DFT results

We ran DFT (r2SCAN) on a Hf_Al-V_Al pair in sapphire (Al2O3) (ground-state configuration in each charge state) (remark: the supercell may bias an open shell's anisotropy; not checked against measurements) and found that its formation energy sensitivity to equibiaxial tensile strain in the (001) plane for the defect with charge 0, ∂E_form/∂ε is -203 meV/%, its dE_f/dε for uniaxial stress ∥ [100] (ε > 0 in tension, q = 0, min. over orientations) is -103 meV/% and its strain derivative of the defect formation energy for uniaxial stress along [100] (tensile strain positive), charge state 0, maximum over defect orientations is -23 meV/%.